Computed values

DD-PBE0 on HSE06 geometries predicts that a Ru$_{Al}$ center in wurtzite aluminium nitride (charge -2, spin 3/2, about C3v symmetry, nucleus: N with 4 Al at 1.88 to 1.90 Å, 3.35 Å from the atom with the most spin) has an a$_{iso}$(¹⁴N) of 1.40 MHz, an axial part b of the ¹⁴N hyperfine interaction (A∥ = a$_{iso}$ + 2b) of 0.27 MHz, a ¹⁴N NQCC of -0.10 MHz and a Voronoi spin population of the atom of 0.015 electrons.